Calculations on a Zn atom (bonded to 3 O; 2.61 Å from the defect) at interstitial H (charge -1; as a hydroxyl; nearest metals Zn at 2.6 Å, In at 2.8 Å, Ga at 2.9 Å, Ga at 2.9 Å and In at 3.1 Å) in low-density amorphous InGaZnO4 (5.53 g/cm³) with LAK on r2SCAN geometries (remark: such values missed their lab check; a learned potential made the glass; it may ionize in a larger cell; metals trap two of the electrons, and in HSE06 such forms are almost never as stable as charge +1) yield an electric quadrupole interaction constant C_Q(⁶⁷Zn) of 24.9 MHz.
With DFT-r2SCAN, we obtain for a Zn atom (neighbours O at 1.96, 1.98, 2.06 and 2.06 Å; nearest metal Zn at 3.08 Å; 2.13 Å from the defect) at an O vacancy (charge +2; the missing O was bonded to 1 In, 1 Ga and 2 Zn; nearest metals Zn at 1.7 Å, Zn at 2.1 Å, Ga at 2.3 Å, In at 2.7 Å and Zn at 3.1 Å) in amorphous In-Ga-Zn oxide (In:Ga:Zn = 1:1:4) (remark: such values missed their lab check; a learned potential made the glass) an electric quadrupole interaction constant C_Q(⁶⁷Zn) of 26.0 MHz and an electric field gradient asymmetry parameter of 0.21.
With HSE06 on r2SCAN geometries, we obtain for a Zn atom (bonded to 4 O; 3.10 Å from the defect) at interstitial H (charge -1; as H on metal; nearest metals In at 1.8 Å, In at 2.3 Å, Zn at 2.4 Å, Zn at 3.0 Å and Zn at 3.1 Å) in In-Ga-Zn oxide (amorphous, 2:1:1 metal atomic ratio) (remark: such values missed their lab check; a learned potential made the glass; usually not the lowest form at this charge) an electric quadrupole interaction constant C_Q(⁶⁷Zn) of 21.0 MHz.